Relaxed structures from a DFT study of an O vacancy near the interface of amorphous ZrO2 on amorphous Al2O3

They can include metastable forms and reference structures, such as a clean host or a free molecule. Learned potentials proposed many of the starting structures, and made any amorphous part.

A periodic cell (Al52O157Zr40, charge -2), relaxed in r2SCAN:
249
Lattice="11 0 0 0 11 0 0 0 23.5601" pbc="T T T"
O 0.709 4.487 0.082
Al 3.268 7.129 0.083
Zr 0.042 6.559 0.152
Zr 4.622 2.228 0.442
O 6.912 7.188 0.411
Zr 1.114 9.456 0.394
O 9.612 3.062 0.481
O 3.728 5.41 0.533
O 2.325 0.15 0.563
Zr 8.139 1.752 0.834
O 10.177 8.361 0.974
Zr 4.495 9.951 1.048
O 1.717 7.529 1.23
Zr 8.044 8.655 1.209
O 4.365 7.775 1.407
O 7.411 4.967 1.512
O 8.555 10.904 1.451
O 0.84 1.91 1.635
O 6.299 9.759 1.761
Zr 5.366 5.834 1.872
O 4.407 1.06 2.011
O 4.989 3.681 1.976
Zr 10.993 3.781 2.131
O 10.344 5.817 2.087
O 0.8 9.802 2.378
O 7.023 1.715 2.637
O 3.345 9.874 2.722
Zr 2.062 0.575 2.755
O 1.651 4.245 3.029
Zr 10.489 7.998 3.027
Zr 8.399 5.468 3.209
Zr 2.884 7.939 3.238
O 8.543 9.08 3.249
O 6.67 6.784 3.325
Zr 7.382 10.794 3.342
O 3.906 6.186 3.364
O 9.485 3.586 3.515
Zr 5.167 2.456 3.603
O 1.228 6.976 3.927
O 3.266 1.623 4.097
O 6.923 4.033 4.209
O 8.944 0.704 4.357
O 0.936 0.739 4.453
Zr 2.6 5.03 4.546
O 9.383 6.949 4.468
O 6.085 9.656 4.516
O 4.366 3.972 4.7
Zr 7.45 7.969 4.916
Zr 8.316 2.583 4.981
O 10.969 8.968 4.965
O 6.368 1.61 5.221
O 3.395 8.422 5.153
Zr 10.381 10.793 5.542
O 1.764 3.43 5.627
O 7.458 6.084 5.829
O 8.572 9.492 5.804
Zr 2.289 1.447 5.938
Zr 5.835 4.785 5.981
Zr 10.932 7.172 6.047
Zr 4.734 9.489 6.134
O 1.616 5.939 6.192
O 4.093 0.458 6.297
O 10.055 2.029 6.293
O 10.193 5.188 6.296
O 4.201 5.984 6.497
O 7.714 3.514 6.7
O 6.434 8.37 6.688
O 1.272 10.897 6.789
O 4.82 3.316 7.207
Zr 0.728 4.157 7.211
Zr 5.732 1.478 7.375
O 1.106 8.127 7.471
O 7.77 0.843 7.603
Zr 8.489 5.295 7.556
Zr 7.757 9.735 7.615
O 9.914 10.507 7.643
Zr 2.897 6.929 7.679
O 9.437 7.28 7.736
O 1.596 2.37 7.92
O 5.775 10.431 7.92
O 6.437 5.301 8.036
O 3.755 8.781 7.994
Zr 9.544 1.652 8.222
O 10.014 3.775 8.458
Zr 0.747 9.904 8.46
O 1.565 5.481 8.571
O 3.977 1.088 8.909
Zr 5.093 4.247 9.039
O 6.186 2.453 9.201
O 0.018 0.807 9.535
O 4.125 6.131 9.46
O 8.324 9.237 9.507
Zr 4.31 10.104 9.526
O 8.582 5.591 9.621
Zr 2.254 1.822 9.781
O 3.204 3.698 9.852
Zr 9.489 7.444 9.909
O 2.185 10.448 9.858
O 8.921 2.196 10.131
O 0.05 8.758 10.071
O 2.281 7.445 10.357
Zr 2.098 5.369 10.52
Zr 9.605 4.064 10.617
O 5.9 10.954 10.62
O 0.805 3.732 10.655
Zr 5.662 1.886 11.086
O 5.615 4.05 11.079
O 10.689 6.087 11.102
Zr 4.483 7.312 11.105
Zr 7.32 9.619 11.221
O 3.74 9.148 11.447
Zr 10.176 0.876 11.459
O 3.744 1.579 11.469
O 8.468 7.843 11.617
Zr 1.574 8.999 11.568
O 1.297 1.456 11.774
O 8.196 0.41 11.954
O 8.258 4.481 12.171
O 3.274 5.936 12.229
O 6.181 6.595 12.199
O 10.177 2.739 12.294
Al 6.533 4.853 12.275
O 10.929 10.126 12.311
Al 0.886 3.182 12.373
Al 2.749 1.232 12.91
Al 10.795 6.303 12.878
O 6.449 2.127 12.957
Al 7.573 7.364 13.135
O 1.149 7.481 13.053
O 0.698 4.798 13.216
O 7.011 9.116 13.209
O 2.115 10.467 13.385
Al 8.098 1.367 13.529
O 2.232 2.909 13.548
O 9.132 6.332 13.707
Al 2.749 6.608 13.817
O 4.227 0.653 13.869
O 9.796 0.745 13.888
O 6.629 4.665 14.041
Al 8.415 4.569 14.125
O 3.571 8.197 14.142
Al 0.305 10.68 14.058
Al 5.61 1.546 14.423
Al 3.571 10.013 14.426
O 8.637 2.841 14.478
O 7.025 0.49 14.741
O 4.386 5.89 14.689
Al 1.535 4.069 14.841
O 6.786 7.307 14.92
Al 6.868 9.724 14.861
O 0.851 1.188 15.074
Al 10.211 2.116 15.098
Al 4.927 7.552 15.197
Al 5.421 4.649 15.305
O 1.952 5.813 15.255
O 5.195 9.499 15.441
O 10.814 9.637 15.404
O 5.221 2.866 15.542
O 10.834 3.82 15.482
O 8.229 9.175 15.846
O 8.424 5.205 15.971
O 3.011 10.72 15.955
Al 8.204 7.3 16.096
Al 2.184 1.29 16.222
O 2.382 3.156 16.169
O 9.981 7.07 16.387
O 9.626 1.212 16.515
Al 10.224 5.161 16.602
Al 9.328 10.411 16.552
Al 0.054 8.446 16.686
O 4.355 7.406 16.867
Al 2.218 6.212 16.994
O 5.865 4.886 17.064
Al 4.359 10.266 17.149
O 5.236 0.75 17.286
Al 5.482 2.413 17.297
O 1.627 7.893 17.321
O 7.23 2.816 17.547
Al 7.648 4.619 17.507
O 0.686 5.473 17.539
O 7.376 7.161 17.692
Al 8.496 1.626 17.771
O 10.345 9.68 17.825
O 8.022 10.943 17.834
O 2.442 1.499 17.931
Al 2.518 3.342 17.96
Al 5.639 7.637 18.02
O 9.553 4.303 18.081
O 3.177 5.159 18.052
O 5.586 9.369 18.214
O 3.001 10.038 18.383
O 4.372 3.135 18.545
Al 4.885 4.965 18.619
Al 2.152 8.626 18.856
Al 6.962 10.161 18.966
O 1.135 3.512 19.123
Al 0.122 5.026 19.222
O 7.615 5.077 19.247
O 9.139 2.002 19.339
Al 2.673 0.465 19.443
O 5.319 6.567 19.35
Al 8.021 6.904 19.472
Al 10.681 10.332 19.452
O 9.763 6.772 19.617
O 0.845 0.587 19.749
Al 8.799 3.786 19.774
O 7.697 8.77 19.766
O 0.689 8.937 19.806
O 1.147 6.2 20.135
O 3.059 7.889 20.139
O 6.704 0.392 20.274
O 2.729 1.974 20.447
Al 0.973 2.27 20.379
O 5.318 4.395 20.388
Al 3.959 3.184 20.57
Al 0.021 7.501 20.572
O 9.439 10.711 20.618
Al 8.276 1.217 20.747
O 10.232 4.222 20.723
O 3.737 10.607 20.744
Al 2.702 6.286 20.997
O 7.832 2.987 21.054
Al 5.695 6.023 21.158
O 7.27 6.868 21.189
O 2.977 4.499 21.331
Al 5.266 0.244 21.443
Al 3.956 8.845 21.376
Al 7.237 8.602 21.491
O 5.053 2.18 21.555
O 5.656 9.328 21.656
Al 6.368 3.381 21.844
O 4.318 6.919 21.91
O 0.418 2.38 22.072
O 0.039 8.025 22.247
Al 9.468 10.522 22.399
O 8.428 0.937 22.508
Al 10.326 3.843 22.541
O 6.332 4.989 22.545
O 1.943 6.338 22.63
O 8.368 9.182 22.682
O 9.38 5.489 22.935
O 3.107 8.908 23.011
Al 2.48 4.533 23.107
O 0.033 10.932 23.071
O 5.08 0.323 23.212
O 2.746 2.758 23.417
Al 7.685 5.685 23.448
Al 1.246 1.506 23.474
O 6.566 2.637 23.497

A periodic cell (Al52O157Zr40, charge -1, net moment 1 μB), relaxed in r2SCAN:
249
Lattice="11 0 0 0 11 0 0 0 23.5601" pbc="T T T"
O 0.701 4.498 0.133
Al 3.277 7.122 0.068
Zr 0.016 6.548 0.158
Zr 4.616 2.243 0.428
Zr 1.103 9.454 0.382
O 9.598 3.084 0.512
O 3.72 5.391 0.531
O 7.092 7.237 0.515
O 2.298 0.14 0.567
Zr 8.117 1.776 0.825
O 10.098 8.274 1.046
Zr 4.479 9.97 1.035
Zr 8.036 8.908 1.065
O 1.674 7.532 1.245
O 4.378 7.754 1.396
O 8.611 10.924 1.391
O 7.426 4.955 1.604
O 0.841 1.932 1.66
O 6.312 9.814 1.745
Zr 5.335 5.768 1.877
O 4.333 1.054 1.989
O 4.987 3.65 2.003
O 10.221 5.852 2.103
Zr 10.995 3.8 2.165
O 0.763 9.775 2.393
O 6.943 1.591 2.563
O 3.325 9.853 2.688
Zr 2.074 0.582 2.765
O 1.601 4.301 3.09
Zr 10.621 8.018 3.066
O 8.49 8.916 3.108
Zr 2.947 7.904 3.216
Zr 8.26 5.304 3.429
O 3.915 6.115 3.352
O 6.621 6.674 3.369
Zr 7.41 10.768 3.474
Zr 5.175 2.363 3.597
O 9.48 3.576 3.57
O 1.234 7.026 3.891
O 3.268 1.605 4.099
O 9.089 0.714 4.166
O 6.923 3.882 4.225
O 9.37 6.923 4.389
O 6.033 9.525 4.418
O 0.974 0.714 4.47
Zr 2.655 4.989 4.627
O 4.396 3.893 4.703
Zr 7.438 7.921 4.859
Zr 8.348 2.465 5.024
O 10.879 8.93 4.97
O 6.509 1.366 5.089
O 3.396 8.382 5.1
Zr 10.388 10.808 5.532
O 8.426 9.678 5.611
O 1.817 3.392 5.668
O 7.516 5.937 5.686
Zr 2.322 1.393 5.984
Zr 5.798 4.747 6.009
Zr 10.886 7.128 6.087
Zr 4.741 9.434 6.105
O 4.142 0.406 6.214
O 1.601 5.925 6.178
O 10.007 1.903 6.284
O 10.198 5.136 6.279
O 4.155 5.923 6.428
O 6.476 8.272 6.625
O 7.732 3.425 6.716
O 1.264 10.857 6.785
O 4.871 3.253 7.208
Zr 0.744 4.127 7.246
Zr 5.697 1.38 7.481
Zr 8.497 5.212 7.535
O 1.073 8.081 7.47
O 9.375 7.273 7.628
Zr 7.765 9.682 7.557
O 9.885 10.414 7.584
O 7.744 0.789 7.679
Zr 2.878 6.909 7.708
O 1.532 2.309 7.926
O 3.711 8.763 7.876
O 5.782 10.307 7.876
O 6.43 5.279 7.983
Zr 9.52 1.606 8.271
O 10.01 3.728 8.429
Zr 0.723 9.865 8.473
O 1.528 5.466 8.559
O 3.937 1.007 8.765
Zr 5.118 4.199 9.086
O 6.169 2.38 9.236
O 4.113 6.052 9.432
O 10.919 0.699 9.545
O 8.257 9.156 9.454
O 8.595 5.563 9.576
Zr 4.291 9.952 9.554
Zr 2.334 1.781 9.752
O 3.229 3.652 9.792
O 2.177 10.413 9.84
Zr 9.459 7.428 9.914
O 8.912 2.216 10.14
O 0.01 8.735 10.062
O 2.273 7.472 10.242
Zr 2.18 5.397 10.504
O 5.899 10.908 10.5
Zr 9.639 4.08 10.64
O 0.83 3.792 10.655
O 5.671 3.99 11.091
O 10.638 6.096 11.12
Zr 4.561 7.371 11.087
Zr 5.824 1.802 11.162
Zr 7.31 9.604 11.203
O 3.856 1.545 11.418
Zr 10.137 0.872 11.488
O 3.691 9.156 11.538
O 8.48 7.85 11.608
Zr 1.572 8.975 11.565
O 1.359 1.47 11.702
O 8.076 0.528 11.959
O 8.289 4.462 12.191
O 3.231 5.974 12.208
O 6.244 6.555 12.203
O 10.227 2.731 12.286
Al 0.935 3.189 12.346
Al 6.555 4.821 12.309
O 10.934 10.148 12.303
Al 2.803 1.233 12.853
Al 10.795 6.3 12.888
O 1.138 7.492 13.043
O 6.446 2.205 13.059
Al 7.583 7.367 13.135
O 0.701 4.793 13.229
O 7.061 9.134 13.216
O 2.111 10.503 13.398
O 2.266 2.904 13.53
Al 8.082 1.395 13.585
O 9.134 6.347 13.721
O 4.265 0.642 13.833
Al 2.755 6.625 13.81
O 9.787 0.752 13.878
O 6.649 4.67 14.084
Al 0.321 10.704 14.059
Al 8.433 4.59 14.158
O 3.55 8.212 14.184
Al 3.572 10.03 14.423
Al 5.6 1.551 14.469
O 8.664 2.861 14.499
O 4.396 5.891 14.674
O 7.018 0.495 14.786
Al 1.54 4.095 14.828
O 6.781 7.34 14.932
Al 6.873 9.716 14.872
O 0.847 1.22 15.079
Al 10.231 2.143 15.101
Al 4.918 7.556 15.202
Al 5.414 4.646 15.32
O 1.963 5.84 15.255
O 10.824 9.662 15.402
O 10.846 3.849 15.502
O 5.194 9.51 15.461
O 5.2 2.855 15.602
O 8.237 9.191 15.868
O 8.441 5.232 15.99
O 3.055 10.8 15.952
Al 8.211 7.321 16.099
Al 2.187 1.343 16.216
O 2.389 3.197 16.166
O 9.989 7.096 16.401
O 9.646 1.239 16.518
Al 9.335 10.438 16.549
Al 10.252 5.2 16.616
Al 0.064 8.471 16.683
O 4.317 7.375 16.869
Al 2.269 6.257 16.99
O 5.856 4.911 17.08
Al 4.353 10.305 17.161
O 1.63 7.926 17.335
O 5.279 0.753 17.432
Al 5.496 2.426 17.351
Al 7.643 4.672 17.515
O 0.724 5.507 17.546
O 7.243 2.861 17.551
O 7.358 7.166 17.687
Al 8.511 1.671 17.759
O 10.356 9.707 17.821
O 8.028 10.991 17.823
O 2.465 1.547 17.93
Al 2.515 3.389 17.959
Al 5.615 7.634 18.01
O 9.582 4.376 18.118
O 3.188 5.178 18.077
O 5.55 9.361 18.203
O 2.981 10.072 18.385
O 4.39 3.167 18.602
Al 4.895 4.989 18.644
Al 2.137 8.659 18.871
Al 6.906 10.232 18.904
O 1.147 3.54 19.138
Al 0.137 5.047 19.218
O 9.124 2.064 19.334
O 7.607 5.119 19.258
Al 2.67 0.504 19.437
O 5.305 6.592 19.37
Al 10.683 10.374 19.43
Al 8.006 6.955 19.46
O 0.844 0.63 19.739
O 9.736 6.849 19.659
O 7.67 8.841 19.706
Al 8.801 3.842 19.783
O 0.683 8.985 19.841
O 1.123 6.237 20.158
O 3.047 7.914 20.156
O 6.683 0.423 20.271
Al 0.975 2.301 20.39
O 2.728 1.992 20.471
O 5.329 4.436 20.456
Al 3.959 3.207 20.571
Al 0.009 7.548 20.598
O 9.437 10.787 20.578
Al 8.244 1.28 20.718
O 10.242 4.244 20.745
O 3.732 10.629 20.751
Al 2.688 6.303 20.996
O 7.814 3.045 21.057
Al 5.706 6.079 21.185
O 7.256 6.949 21.177
O 2.962 4.516 21.331
Al 5.254 0.285 21.44
Al 7.233 8.685 21.411
Al 3.947 8.875 21.381
O 5.048 2.218 21.583
O 5.647 9.358 21.695
Al 6.355 3.459 21.851
O 4.307 6.945 21.936
O 0.414 2.398 22.093
O 0.046 8.06 22.299
Al 9.494 10.626 22.334
O 8.425 1.006 22.486
Al 10.315 3.843 22.553
O 6.356 5.067 22.606
O 1.931 6.339 22.642
O 8.385 9.28 22.595
O 9.384 5.49 22.945
O 3.092 8.918 23.03
Al 2.462 4.534 23.101
O 0.036 10.95 23.073
O 5.078 0.348 23.217
O 2.734 2.763 23.426
Al 1.241 1.52 23.488
O 6.558 2.695 23.502
Al 7.725 5.687 23.541

A periodic cell (Al52O157Zr40), relaxed in r2SCAN:
249
Lattice="11 0 0 0 11 0 0 0 23.5601" pbc="T T T"
O 0.697 4.494 0.127
Al 3.277 7.122 0.065
Zr 0.016 6.539 0.16
Zr 4.607 2.254 0.43
Zr 1.094 9.444 0.377
O 9.598 3.085 0.501
O 3.721 5.394 0.531
O 7.083 7.221 0.538
O 2.294 0.131 0.579
Zr 8.105 1.799 0.817
Zr 4.448 9.979 1.022
O 10.089 8.262 1.062
Zr 8.038 8.882 1.068
O 1.672 7.531 1.248
O 4.365 7.762 1.401
O 8.561 10.936 1.43
O 7.433 4.941 1.603
O 0.824 1.914 1.663
O 6.288 9.786 1.727
Zr 5.336 5.782 1.881
O 4.335 1.068 1.997
O 4.984 3.673 2.006
O 10.217 5.833 2.112
Zr 10.978 3.784 2.156
O 0.768 9.754 2.398
O 6.942 1.636 2.586
O 3.336 9.864 2.712
Zr 2.05 0.573 2.778
O 1.61 4.294 3.04
Zr 10.63 8 3.081
O 8.473 8.921 3.125
Zr 2.941 7.911 3.212
Zr 8.258 5.291 3.424
O 3.914 6.133 3.359
O 6.633 6.656 3.39
Zr 7.362 10.778 3.373
Zr 5.134 2.403 3.603
O 9.468 3.528 3.567
O 1.255 6.977 3.874
O 3.224 1.641 4.094
O 8.974 0.616 4.304
O 6.933 3.911 4.263
O 9.37 6.912 4.403
O 0.944 0.68 4.49
O 6.075 9.585 4.478
Zr 2.599 5.006 4.59
O 4.369 3.935 4.71
Zr 7.442 7.921 4.899
O 10.95 8.912 4.967
O 6.408 1.467 5.141
Zr 8.344 2.453 5.063
O 3.383 8.371 5.134
O 1.746 3.402 5.613
Zr 10.381 10.763 5.592
O 7.488 5.969 5.779
O 8.568 9.434 5.766
Zr 2.291 1.413 5.983
Zr 5.776 4.768 6.036
Zr 10.85 7.116 6.11
Zr 4.723 9.426 6.113
O 4.115 0.393 6.173
O 10.146 5.096 6.249
O 1.561 5.92 6.199
O 10.016 1.889 6.317
O 4.14 5.952 6.467
O 7.675 3.393 6.748
O 6.42 8.3 6.656
O 1.248 10.868 6.827
O 4.799 3.252 7.206
Zr 0.699 4.117 7.214
Zr 5.715 1.418 7.302
O 7.733 0.779 7.517
O 1.091 8.098 7.493
Zr 8.474 5.168 7.577
Zr 7.734 9.69 7.602
Zr 2.86 6.903 7.71
O 9.478 7.154 7.7
O 9.87 10.388 7.685
O 1.579 2.371 7.886
O 5.734 10.381 7.879
O 6.394 5.21 8.042
O 3.764 8.741 8.033
Zr 9.468 1.572 8.314
O 9.99 3.714 8.439
Zr 0.708 9.874 8.503
O 1.559 5.439 8.585
O 3.786 0.996 8.679
Zr 5.072 4.109 9.114
O 6.076 2.266 9.202
O 7.975 8.795 9.383
O 0.043 0.851 9.52
O 4.139 6.076 9.46
Zr 4.262 10.214 9.468
O 8.562 5.535 9.624
Zr 2.209 1.818 9.76
O 3.179 3.662 9.92
Zr 9.475 7.36 9.892
O 2.159 10.377 9.92
O 8.777 2.235 10.124
O 0.013 8.733 10.094
O 2.238 7.396 10.408
O 6.036 10.73 10.481
O 0.77 3.658 10.606
Zr 1.981 5.335 10.552
Zr 9.593 4.005 10.665
O 5.739 3.937 11.064
O 10.73 6.027 11.081
Zr 5.994 1.7 11.16
Zr 4.439 7.124 11.161
O 3.988 9.037 11.248
Zr 7.698 9.767 11.211
O 3.967 1.353 11.321
Zr 10.079 0.768 11.455
O 8.62 7.877 11.643
Zr 1.567 8.997 11.574
O 1.398 1.431 11.71
O 7.946 0.694 12.039
O 6.254 6.584 12.125
O 8.295 4.477 12.22
O 3.298 5.9 12.243
O 10.189 2.709 12.279
Al 0.908 3.101 12.343
Al 6.567 4.798 12.31
O 10.924 10.095 12.35
Al 2.878 1.215 12.785
Al 10.822 6.282 12.867
O 1.177 7.461 13.047
O 6.385 2.313 13.091
O 0.782 4.776 13.137
Al 7.63 7.42 13.108
O 7.194 9.204 13.192
O 2.176 10.447 13.306
O 2.308 2.884 13.482
Al 8.065 1.487 13.639
O 9.184 6.343 13.707
Al 2.766 6.628 13.839
O 4.265 0.667 13.851
O 9.754 0.748 13.888
O 6.655 4.747 14.085
O 3.618 8.217 14.061
Al 0.314 10.715 14.056
Al 8.44 4.635 14.17
Al 3.609 10.035 14.404
Al 5.578 1.606 14.488
O 8.67 2.911 14.539
O 4.401 5.927 14.673
O 7.004 0.562 14.805
Al 1.578 4.074 14.79
Al 6.911 9.778 14.839
O 6.82 7.372 14.88
O 0.866 1.222 15.027
Al 10.243 2.156 15.09
O 1.963 5.827 15.245
Al 4.963 7.596 15.165
Al 5.426 4.689 15.33
O 10.871 3.874 15.447
O 5.219 9.527 15.396
O 10.847 9.681 15.407
O 5.192 2.915 15.611
O 8.244 9.229 15.869
O 3.03 10.751 15.93
O 8.447 5.262 15.987
O 2.394 3.18 16.142
Al 8.222 7.361 16.095
Al 2.197 1.324 16.192
O 9.999 7.115 16.389
O 9.68 1.268 16.525
Al 10.252 5.208 16.596
Al 9.349 10.466 16.553
Al 0.071 8.487 16.685
O 4.356 7.442 16.83
Al 2.237 6.248 16.985
O 5.873 4.955 17.081
Al 4.349 10.3 17.149
O 5.245 0.775 17.348
Al 5.497 2.442 17.343
O 1.637 7.925 17.33
Al 7.654 4.69 17.515
O 0.711 5.507 17.54
O 7.241 2.879 17.55
O 7.374 7.195 17.681
O 8.039 0.024 17.821
Al 8.527 1.703 17.756
O 10.36 9.718 17.823
O 2.461 1.537 17.909
Al 2.522 3.38 17.939
O 3.193 5.187 18.041
Al 5.632 7.662 17.998
O 9.575 4.372 18.098
O 5.573 9.394 18.189
O 2.99 10.07 18.382
O 4.388 3.179 18.59
Al 4.896 5.011 18.631
Al 2.141 8.659 18.87
Al 6.934 10.243 18.905
O 1.155 3.544 19.123
Al 0.14 5.049 19.214
O 9.126 2.079 19.341
O 7.617 5.137 19.259
Al 2.671 0.506 19.428
O 5.306 6.615 19.356
Al 10.687 10.38 19.433
Al 8.015 6.969 19.459
O 0.847 0.634 19.737
O 9.744 6.852 19.659
O 7.685 8.854 19.711
Al 8.801 3.854 19.784
O 0.686 8.988 19.841
O 1.13 6.24 20.151
O 3.048 7.918 20.157
O 6.684 0.436 20.267
Al 0.98 2.307 20.381
O 5.329 4.452 20.441
O 2.735 1.999 20.453
Al 3.961 3.217 20.558
Al 0.015 7.55 20.6
O 9.438 10.797 20.58
Al 8.244 1.293 20.721
O 10.251 4.25 20.736
O 3.73 10.635 20.75
Al 2.689 6.306 20.997
O 7.823 3.059 21.069
Al 5.707 6.092 21.176
O 7.256 6.964 21.178
O 2.964 4.519 21.333
Al 5.252 0.296 21.437
Al 7.233 8.697 21.411
Al 3.948 8.883 21.377
O 5.048 2.23 21.578
O 5.647 9.37 21.698
Al 6.351 3.471 21.844
O 4.307 6.952 21.936
O 0.414 2.393 22.086
O 0.047 8.062 22.307
Al 9.491 10.629 22.33
O 8.416 1.004 22.494
Al 10.319 3.843 22.541
O 6.354 5.076 22.599
O 1.928 6.339 22.643
O 8.383 9.283 22.608
O 9.383 5.491 22.943
O 3.087 8.922 23.03
Al 2.461 4.534 23.102
O 0.022 10.95 23.091
O 5.066 0.361 23.218
O 2.724 2.76 23.431
Al 1.234 1.514 23.489
O 6.55 2.708 23.503
Al 7.723 5.678 23.54

A periodic cell (Al52O157Zr40, charge +1, net moment 1 μB), relaxed in r2SCAN:
249
Lattice="11 0 0 0 11 0 0 0 23.5601" pbc="T T T"
O 0.691 4.496 0.135
Al 3.275 7.122 0.073
Zr 0.01 6.545 0.154
Zr 4.608 2.239 0.418
Zr 1.1 9.449 0.373
O 9.595 3.081 0.511
O 3.716 5.396 0.547
O 7.066 7.232 0.521
O 2.298 0.135 0.579
Zr 8.113 1.781 0.82
Zr 4.467 9.971 1.039
O 10.085 8.273 1.05
Zr 8.027 8.892 1.06
O 1.655 7.535 1.273
O 4.363 7.76 1.413
O 8.576 10.926 1.439
O 7.428 4.963 1.587
O 0.833 1.922 1.664
O 6.3 9.797 1.755
Zr 5.339 5.777 1.869
O 4.337 1.06 1.994
O 4.989 3.659 2.004
Zr 10.992 3.787 2.149
O 10.202 5.848 2.115
O 0.761 9.781 2.397
O 6.959 1.614 2.613
O 3.333 9.857 2.723
Zr 2.069 0.577 2.763
O 1.612 4.304 3.058
Zr 10.634 8.031 3.057
O 8.492 8.918 3.118
Zr 2.951 7.913 3.234
Zr 8.286 5.324 3.381
O 3.926 6.133 3.369
O 6.643 6.681 3.382
Zr 7.42 10.764 3.426
Zr 5.164 2.381 3.586
O 9.482 3.576 3.566
O 1.24 7.028 3.913
O 3.269 1.603 4.107
O 9.05 0.71 4.233
O 6.941 3.925 4.23
O 9.379 6.94 4.404
O 0.966 0.719 4.477
O 6.05 9.566 4.458
Zr 2.64 4.992 4.591
O 4.392 3.909 4.706
Zr 7.448 7.926 4.876
Zr 8.345 2.497 5.025
O 10.909 8.949 4.972
O 6.454 1.46 5.182
O 3.405 8.366 5.166
Zr 10.398 10.811 5.54
O 1.787 3.398 5.641
O 7.499 5.984 5.749
O 8.481 9.624 5.664
Zr 2.321 1.412 5.967
Zr 5.811 4.752 5.996
Zr 10.885 7.14 6.071
Zr 4.756 9.447 6.113
O 1.584 5.916 6.172
O 4.136 0.412 6.256
O 10.033 1.961 6.295
O 10.169 5.158 6.287
O 4.158 5.922 6.454
O 7.691 3.445 6.727
O 6.475 8.316 6.664
O 1.281 10.871 6.803
O 4.832 3.263 7.209
Zr 0.718 4.131 7.206
Zr 5.754 1.434 7.371
O 1.095 8.093 7.466
O 7.779 0.811 7.642
Zr 8.474 5.238 7.553
Zr 7.781 9.707 7.57
O 9.903 10.445 7.621
Zr 2.879 6.908 7.661
O 9.398 7.292 7.676
O 1.55 2.345 7.92
O 5.792 10.378 7.913
O 6.409 5.277 8.011
O 3.764 8.745 7.993
Zr 9.546 1.626 8.261
O 9.988 3.747 8.442
Zr 0.731 9.869 8.463
O 1.551 5.463 8.555
O 3.92 1.035 8.818
Zr 5.085 4.196 9.062
O 6.156 2.382 9.222
O 4.118 6.104 9.446
O 0.006 0.767 9.538
O 8.249 9.178 9.486
Zr 4.261 10.133 9.478
O 8.577 5.591 9.598
Zr 2.235 1.825 9.775
O 3.19 3.681 9.832
Zr 9.469 7.438 9.906
O 2.172 10.424 9.858
O 0.029 8.743 10.078
O 8.932 2.176 10.158
O 2.251 7.424 10.359
Zr 2.045 5.362 10.508
O 0.796 3.703 10.629
Zr 9.598 4.065 10.632
O 5.887 10.854 10.616
Zr 5.713 1.831 11.127
O 5.615 4 11.09
O 10.686 6.067 11.087
Zr 4.437 7.225 11.129
Zr 7.409 9.682 11.282
O 3.78 1.531 11.414
O 3.818 9.107 11.354
Zr 10.221 0.905 11.487
O 8.498 7.874 11.633
Zr 1.576 8.998 11.576
O 1.327 1.465 11.757
O 8.207 0.414 11.96
O 8.259 4.464 12.153
O 3.288 5.928 12.212
O 6.205 6.585 12.152
O 10.209 2.764 12.31
Al 6.538 4.832 12.277
O 10.948 10.136 12.303
Al 0.921 3.195 12.374
Al 2.79 1.234 12.895
Al 10.806 6.303 12.872
O 6.482 2.125 12.98
O 1.159 7.488 13.031
Al 7.579 7.354 13.137
O 0.77 4.824 13.176
O 7.001 9.119 13.201
O 2.146 10.467 13.356
O 2.274 2.913 13.531
Al 8.12 1.381 13.572
O 9.144 6.317 13.683
O 4.266 0.651 13.839
Al 2.759 6.608 13.824
O 9.824 0.763 13.865
O 6.638 4.672 14.04
O 3.593 8.202 14.092
Al 0.334 10.691 14.068
Al 8.423 4.58 14.153
Al 3.598 10.019 14.424
Al 5.627 1.544 14.453
O 8.658 2.852 14.49
O 4.397 5.894 14.655
O 7.046 0.483 14.752
Al 1.569 4.086 14.844
O 6.798 7.319 14.903
Al 6.872 9.716 14.872
O 0.877 1.207 15.059
Al 10.244 2.14 15.099
Al 4.932 7.556 15.183
Al 5.421 4.653 15.307
O 1.968 5.834 15.26
O 5.194 9.496 15.432
O 10.83 9.648 15.395
O 10.856 3.854 15.457
O 5.224 2.87 15.55
O 8.241 9.182 15.844
O 3.03 10.751 15.942
O 8.435 5.224 15.967
Al 8.213 7.314 16.102
Al 2.198 1.317 16.227
O 2.401 3.177 16.171
O 9.991 7.085 16.381
O 9.653 1.231 16.508
Al 10.248 5.191 16.605
Al 9.333 10.429 16.551
Al 0.066 8.46 16.685
O 4.335 7.388 16.848
Al 2.255 6.245 17.005
O 5.859 4.904 17.064
Al 4.342 10.299 17.163
O 5.256 0.765 17.309
Al 5.493 2.434 17.314
O 1.633 7.917 17.338
O 7.24 2.849 17.525
Al 7.648 4.653 17.504
O 0.713 5.495 17.541
O 7.359 7.168 17.681
Al 8.508 1.663 17.75
O 10.354 9.696 17.817
O 8.024 10.981 17.811
O 2.465 1.528 17.936
Al 2.525 3.373 17.967
Al 5.618 7.644 18.009
O 9.567 4.358 18.093
O 3.191 5.173 18.075
O 5.561 9.377 18.195
O 2.986 10.065 18.394
O 4.396 3.157 18.586
Al 4.902 4.984 18.637
Al 2.136 8.653 18.876
Al 6.929 10.212 18.917
O 1.146 3.535 19.133
Al 0.132 5.042 19.219
O 7.6 5.105 19.247
O 9.108 2.056 19.33
O 5.31 6.593 19.364
Al 10.682 10.368 19.427
Al 2.664 0.494 19.45
Al 8.003 6.936 19.461
O 0.839 0.624 19.747
O 9.736 6.826 19.652
O 7.673 8.818 19.716
Al 8.794 3.831 19.778
O 0.677 8.976 19.839
O 1.121 6.228 20.162
O 3.045 7.907 20.161
O 6.68 0.417 20.267
Al 0.971 2.3 20.389
O 5.325 4.43 20.448
O 2.726 1.992 20.471
Al 3.956 3.205 20.576
Al 0.003 7.539 20.595
O 9.428 10.779 20.572
Al 8.238 1.275 20.722
O 10.238 4.234 20.735
O 3.726 10.623 20.763
Al 2.682 6.299 21.003
O 7.82 3.041 21.072
Al 5.693 6.074 21.183
O 7.257 6.929 21.192
O 2.963 4.515 21.345
Al 5.253 0.275 21.442
Al 7.228 8.668 21.419
Al 3.944 8.869 21.384
O 5.043 2.215 21.594
O 5.646 9.352 21.7
Al 6.351 3.454 21.851
O 4.302 6.945 21.944
O 0.409 2.394 22.094
O 0.041 8.057 22.3
Al 9.497 10.613 22.322
O 8.423 0.99 22.497
Al 10.309 3.839 22.543
O 6.332 5.059 22.61
O 8.381 9.274 22.604
O 1.926 6.34 22.656
O 9.38 5.49 22.942
O 3.084 8.915 23.041
Al 2.458 4.534 23.111
O 0.029 10.945 23.082
O 5.077 0.342 23.224
O 2.724 2.761 23.436
Al 1.236 1.516 23.486
O 6.555 2.692 23.513
Al 7.712 5.694 23.512
